When the reaction O-H* + HfCp(NMe2)3 → O-Hf(C5H5)(NMe2)2* + HNMe2 (HfCp(NMe2)3 = (cyclopentadienyl)tris(dimethylamido)hafnium) on amorphous SiO2 with 4.1 OH/nm² (A = 1.45 nm² per cell) is calculated with optB88-vdW//r2SCAN+rVV10 (remark: r2SCAN+rVV10 missed its lab check on barriers; one patch of a glass that a learned potential made; the slab has a lower form), the transition-state energy relative to the separated reactants is -1.90 eV and the largest barrier from a minimum on the path itself is 0.22 eV.